DFT results

When tetragonal Sr$_{2}$NiAsN in No. 123 is calculated with r2SCAN meta-GGA, the reflectance (450 nm) is 46 %, the reflectance (550 nm) is 48 %, the reflectance (633 nm) is 46 % and the reflectance (650 nm) is 46 %.